Sc(OH)F(H2O)-OSc(OH)2(H2O) (Sc2O3 cluster model) + HF + H3O⁺ at TS1 of aqueous Sc-O bond cleavage, 3 further explicit waters, etchant at 1 mol/L, its parts already together, a path on which the metal first binds the new group; at this point: Sc-F forms by ωB97M-V/SMD//B3LYP-D4 => Wiberg index of the scissile Sc–O bond to the leaving group 0.50, IAO atomic charge at the Sc centre 1.47 e, IAO-derived partial atomic charge on the O being displaced -0.81 e, Sc-F Wiberg bond order (forming bond) 0.07
solute Sc(OH)2(H2O)-OSc(OH)2(H2O) in liquid H2O, before any attack on the bond shown by the dash, its lowest tautomer has a proton moved by ωB97M-V/SMD//B3LYP-D4 => Wiberg index of the scissile Sc–O bond to the leaving group 0.47, IAO atomic charge at the Sc centre 1.46 e, IAO-derived partial atomic charge on the O being displaced -0.84 e, energy of the highest occupied molecular orbital -10.714 eV, LUMO energy (may be a diffuse state) 0.479 eV
aqueous ScF2(H2O)-OSc(OH)2(H2O), before any attack on the bond shown by the dash, its lowest tautomer has a proton moved by ωB97M-V/SMD//B3LYP-D4 => Wiberg index of the scissile Sc–O bond to the leaving group 0.50, IAO atomic charge at the Sc centre 1.57 e, IAO-derived partial atomic charge on the O being displaced -0.85 e, energy of the highest occupied molecular orbital -11.010 eV, LUMO energy (may be a diffuse state) 0.459 eV
first intermediate in the cleavage of the Sc–O bond of the Sc2O3 cluster model Sc(OH)F(H2O)-OSc(OH)2(H2O) by HCl in aqueous solution, 3 further explicit waters, etchant at 1 mol/L, its parts already together, a path on which the metal first binds the new group; at this point: with the bond whole and a new group other than water on the metal by ωB97M-V/SMD//B3LYP-D4 => Wiberg index of the scissile Sc–O bond to the leaving group 0.43, IAO atomic charge at the Sc centre 1.28 e, IAO-derived partial atomic charge on the O being displaced -0.84 e, WBI(Sc–Cl, new bond) 0.64
intermediate in the aqueous cleavage of the Sc-O bond of Sc(OH)F(H2O)-OSc(OH)2(H2O) (a cluster model of Sc2O3) by HF with H3O⁺, 3 further explicit waters, etchant at 1 mol/L, its parts already together, a path on which the metal first binds the new group; at this point: with the bond whole and a new group other than water on the metal by ωB97M-V/SMD//B3LYP-D4 => Wiberg index of the scissile Sc–O bond to the leaving group 0.39, IAO atomic charge at the Sc centre 1.44 e, IAO-derived partial atomic charge on the O being displaced -0.83 e
TS2 of the aqueous Sc(OH)2(H2O)-OSc(OH)2(H2O) + HF + H3O⁺ reaction (Sc–O cleavage, cluster model of Sc2O3), 3 further explicit waters, etchant at 1 mol/L, its parts already together, a path on which the metal first binds the new group; at this point: Sc-O breaks by ωB97M-V/SMD//B3LYP-D4 => Wiberg index of the scissile Sc–O bond to the leaving group 0.05, IAO atomic charge at the Sc centre 1.50 e, IAO-derived partial atomic charge on the O being displaced -0.87 e
transition state in the aqueous cleavage of the Sc-O bond of Sc(OH)F(H2O)-OSc(OH)2(H2O) (a cluster model of Sc2O3) by acid hydrolysis with H3O⁺, 3 further explicit waters, etchant at 1 mol/L, hydrolysis; at this point: Sc-O breaks by ωB97M-V/SMD//B3LYP-D4 => Wiberg index of the scissile Sc–O bond to the leaving group 0.08, IAO atomic charge at the Sc centre 1.47 e, IAO-derived partial atomic charge on the O being displaced -0.86 e
intermediate in the aqueous cleavage of the Sc-O bond of Sc(OH)2(H2O)-OSc(OH)2(H2O) (a cluster model of Sc2O3) by HF with H3O⁺, 3 further explicit waters, etchant at 1 mol/L, its parts already together, a path on which the metal first binds the new group; at this point: with the bond whole and a new group other than water on the metal by ωB97M-V/SMD//B3LYP-D4 => Wiberg index of the scissile Sc–O bond to the leaving group 0.48, IAO atomic charge at the Sc centre 1.42 e, IAO-derived partial atomic charge on the O being displaced -0.83 e, WBI(Sc–F, new bond) 0.65